Computed values

formula, symmetry, case, functional, result
Y2ZrO5, "C2/c, #15", "+2.25% biaxial strain in the (001) plane, other dimensions held", GGA-PBEsol, E_strain 15.99 meV/atom; avg. in-plane stress (+ = tension) 7.909 GPa
CuGaPCl, "R3m, #160", "+4.5% uniaxial strain along [0001], other dimensions held", GGA-PBE, E_strain 11.30 meV/atom; axial stress under uniaxial loading (tensile positive) 3.862 GPa
Sn2Si3, "Cm, #8", +2% biaxial strain in the (001) plane, GFN1-xTB (tight binding), E_strain 6.009 meV/atom; avg. in-plane stress (+ = tension) 1.851 GPa
Cd4SnSiO8, I-4, +1.5% uniaxial strain along [001], GGA-PBEsol, E_strain 0.264 meV/atom; axial stress under uniaxial loading (tensile positive) 0.649 GPa
TaNb3O8, "Pmmm, #47", +1% biaxial strain in the (001) plane, MACE-MPA-0 (machine-learned potential), E_strain 3.063 meV/atom; avg. in-plane stress (+ = tension) 3.902 GPa
WMoS4, -, "sheet, +6% uniaxial strain in its plane, at right angles to a shortest lattice vector, other dimensions held", GFN1-xTB (tight binding), E_strain 29.37 meV/atom; uniaxial stress (tension positive) 4.832 N/m
GaAl5P6, "Cm, #8", -2.4% uniaxial strain along [010], GFN1-xTB (tight binding), E_strain 4.106 meV/atom; axial stress under uniaxial loading (tensile positive) -2.601 GPa
Ta2VNb3C6, "C2/m, #12", +1.5% biaxial strain in the (100) plane, PET-OMAD-S (machine-learned potential), E_strain 9.053 meV/atom; avg. in-plane stress (+ = tension) 8.857 GPa
cubic Ca3PCl3, -, +1.2% shear strain between [110] and [001], PBE+D3, E_strain 0.240 meV/atom; shear stress 0.248 GPa
Zn2SSe, "P3m1, #156", +4.5% uniaxial strain along [11-20], GGA-PBE, E_strain 9.730 meV/atom; axial stress under uniaxial loading (tensile positive) 3.267 GPa
CuCrTe2, "P-4m2, #115", "+2% uniaxial strain along [100], other dimensions held", SevenNet-0 (machine-learned potential), E_strain 2.170 meV/atom; axial stress under uniaxial loading (tensile positive) 1.244 GPa
Ga3AlN4, P-43m, "+3% biaxial strain in the (110) plane, other dimensions held", LDA, E_strain 28.42 meV/atom; avg. in-plane stress (+ = tension) 13.29 GPa